Calculated properties

Q: What does CAM-B3LYP give for CdHg5Te6 in P31m (remark: doubtful: it includes the strain energy of another functional's geometry)?
A: The energy relative to the composition-weighted average of HgTe and CdTe in their P63mc forms is 0.843 meV atom⁻¹.